First-principles data

crystal, symmetry, theory, result
monoclinic Ca2Mg3Rh2, C2/m, r2SCAN meta-GGA, zz component of the Ca electric-field-gradient tensor in its principal axis system -2.73 ×10²¹ V/m²; (V_xx − V_yy)/V_zz at the Ca site 0.50; abs(C_Q) for Ca 2.69 MHz; frequency of the uppermost Ca NQR line 0.562 MHz; zz component of the Rh electric-field-gradient tensor in its principal axis system -5.11 ×10²¹ V/m²; (V_xx − V_yy)/V_zz at the Rh site 0.64
Zr5Ga2Si, I4/mcm, r2SCAN meta-GGA, zz component of the Ga electric-field-gradient tensor in its principal axis system -4.62 ×10²¹ V/m²; (V_xx − V_yy)/V_zz at the Ga site 0.68; abs(C_Q) for Ga 19.1 MHz; frequency of the uppermost Ga NQR line 10.3 MHz; zz component of the Si electric-field-gradient tensor in its principal axis system 0.76 ×10²¹ V/m²; (V_xx − V_yy)/V_zz at the Si site 0.00